1. SiO2(101) (α-cristobalite, 4.9 surface Cl/nm²), methoxo(methyl)bis(methylcyclopentadienyl)hafnium adsorbed, surface cell area 1.63 nm²: r2SCAN+rVV10 change in the surface-normal dipole moment per cell on adsorption, positive if its positive end is on the vacuum side -0.25 e Å, ZPE correction to E_ads 0.02 eV, ΔS_ads (harmonic, 250 °C, 1 bar) -199 J/(mol K)
2. Si(110) surface with each topmost Si atom capped by one hydrogen atom, (cyclopentadienyl)tris(dimethylamido)hafnium adsorbed, surface cell area 1.25 nm²: r2SCAN+rVV10 change in the surface-normal dipole moment per cell on adsorption, positive if its positive end is on the vacuum side 0.11 e Å, ZPE correction to E_ads 0.02 eV, ΔS_ads (harmonic, 250 °C, 1 bar) -213 J/(mol K)
3. amorphous HfO2 with 6.7×10¹⁴ OH/cm², H2O adsorbed on a full inhibitor layer of butyl(dimethylamino)dimethylsilane (bound by SiMe2(nBu)(NMe2) + H* → SiC6H15* + C2H7N; 2.5 per nm²), surface cell area 1.19 nm²: r2SCAN+rVV10 (remark: one patch of a glass that a learned potential made) change in the surface-normal dipole moment per cell on adsorption, positive if its positive end is on the vacuum side 0.17 e Å, ZPE correction to E_ads 0.09 eV, ΔS_ads (harmonic, 250 °C, 1 bar) -158 J/(mol K)
4. Mo(110) + (2×1)-O(3-fold hollow) at θ = 1/2, MoOCl4 adsorbed, surface cell area 1.12 nm²: r2SCAN+rVV10 (remark: a lower, reacted state exists; a structure isn't fully relaxed; includes a rearrangement of the surface) change in the surface-normal dipole moment per cell on adsorption, positive if its positive end is on the vacuum side -0.47 e Å, adsorbate-induced work function shift 0.75 eV, ZPE correction to E_ads 0.01 eV
5. distorted cubic TaN(100), bare, pentakis(dimethylamido)tantalum adsorbed, surface cell area 1.54 nm²: r2SCAN+rVV10 (remark: the adsorbed molecule has a nearly broken bond; the ideal slab's distortion is peculiar to this cell) change in the surface-normal dipole moment per cell on adsorption, positive if its positive end is on the vacuum side 0.55 e Å, adsorbate-induced work function shift -0.70 eV, ZPE correction to E_ads 0.09 eV, ΔS_ads (harmonic, 250 °C, 1 bar) -276 J/(mol K)
6. clean (0001) facet of Ru, H2 adsorbed on a full inhibitor layer of benzaldehyde (bound by benzaldehyde → C7H5O* + ½ H2; 2.5 per nm²), surface cell area 1.57 nm²: r2SCAN+rVV10 (remark: includes a rearrangement of the surface) change in the surface-normal dipole moment per cell on adsorption, positive if its positive end is on the vacuum side 0.02 e Å, adsorbate-induced work function shift -0.03 eV, ZPE correction to E_ads 0.14 eV, ΔS_ads (harmonic, 250 °C, 1 bar) -119 J/(mol K)